Calculated properties

indium antimonide (InSb), (110) surface plane, 11.4-Å-thick slab
functional: PBE+D2
electron affinity: 3.90 eV
experiment: electron affinity = 4.59 eV (single crystal, (110) face, photoelectric threshold minus gap)